DFT results

When bulk Si (Fd-3m) containing B_Si defects at a site fraction of 1.56% (7.7×10²⁰ cm⁻³) (periodic neutral impurities, r2SCAN lattice of the undoped host, spin-orbit coupling neglected) is calculated with r²SCAN (remark: the same calculation in HSE06 missed its lab check), the optical effective mass of holes m*_opt is 0.366 m₀ and the unscreened plasma frequency is 1.71 eV.